First-principles data

Task: estimate the HISS result for a (100) slab of Al5As3Sb2 (Imm2) (t_film = 8.3 Å).
Answer: calculated minimum vertical band gap 1.911 eV